Computed values

We ran DFT-PBEsol on the neutral scandium vacancy in Sc2Pd2Ag (P4/mbm) (30-atom cell, from the pure elements) (remark: doubtful) and found that its formation enthalpy is 2.57 eV.